DFT results

Crystal; Space group; Case; Theory; Result
CrB-type YGe; Cmcm, orthorhombic; P as a dilute alloying solute; r2SCAN; "P solution energy E_sol -1.40 eV; heat of solution of phosphorus at its solubility limit 1.12 eV; change in supercell volume due to one P atom -2.8 Å^3; heat of solution at saturation minus that from the element 2.52 eV"
HfZr3N4; R-3m, rhombohedral; P as a dilute alloying solute; r2SCAN; "P solution energy E_sol -0.38 eV; heat of solution of phosphorus at its solubility limit 2.50 eV; change in supercell volume due to one P atom 12.4 Å^3"
C40 TiSi2; P6_222, hexagonal; P as a dilute alloying solute; r2SCAN; "P solution energy E_sol -0.72 eV; heat of solution of phosphorus at its solubility limit 0.31 eV; change in supercell volume due to one P atom -1.7 Å^3"
MgZr5N6; C2/m, monoclinic; P as a dilute alloying solute; r2SCAN; "P solution energy E_sol 0.53 eV; heat of solution of phosphorus at its solubility limit 2.52 eV; change in supercell volume due to one P atom 12.7 Å^3"
FeCo2B; Pnma, orthorhombic; P as a dilute alloying solute; r2SCAN; "P solution energy E_sol -0.34 eV; heat of solution of phosphorus at its solubility limit 0.78 eV; change in supercell volume due to one P atom 6.1 Å^3"